amorphous Zn40In34Sn26 oxide by r²SCAN+rVV10 (remark: a learned potential made the glass) => constant-volume specific heat (harmonic approximation, 500 K) 0.463 kJ/(kg K), constant-volume specific heat (harmonic approximation, 600 K) 0.476 kJ/(kg K)
amorphous B42Si29H16N13 at 2.162 g/cm³ by r²SCAN+rVV10 (remark: a learned potential made the glass) => constant-volume specific heat (harmonic approximation, 100 K) 0.244 kJ/(kg K), constant-volume specific heat (harmonic approximation, 150 K) 0.437 kJ/(kg K), constant-volume specific heat (harmonic approximation, 200 K) 0.620 kJ/(kg K), constant-volume specific heat (harmonic approximation, 250 K) 0.781 kJ/(kg K), constant-volume specific heat (harmonic approximation, 300 K) 0.917 kJ/(kg K), constant-volume specific heat (harmonic approximation, 400 K) 1.12 kJ/(kg K)